DFT results

crystal & symmetry & system & theory & remark & result \\
\hline
MoFeRh14 & P4/mmm & neutral Fe-on-Rh antisite (site 4 of 5), 32-atom cell & r2SCAN & doubtful & density of electronic states g(E) within roughly 0.4 eV on either side of the Fermi level 1.109 states/eV per atom; spin polarization ratio near the Fermi energy 1.02 %; net spin magnetization integrated over the cell 9.51 Bohr magnetons; maximum local spin moment 3.396 Bohr magnetons \\
La2Cu3Al(10-10) surface & P63/mmc & 14.4 Å thick film & PET-OMat-S (machine-learned potential) & - & surface energy σ 0.7 J/m^2 \\
Zn6Se5Te(10-10) surface & P31m & 6.0 Å thick film & Stillinger-Weber (force field) & - & surface energy σ 0.9 J/m^2 \\
Li2MoOF5 & Cm & neutral F interstitial, 27-atom cell & r2SCAN & - & net spin magnetization integrated over the cell 2 Bohr magnetons; maximum local spin moment 0.532 Bohr magnetons \\